First-principles data

[r2SCAN+rVV10 with HSE06 band edges] 1L MoSSe (S side down) contacted by NiSi₂(111) (remark: this method failed a lab check: a barrier's change between two contacts, against spectra): electron barrier = 0.326 eV, hole barrier = 1.62 eV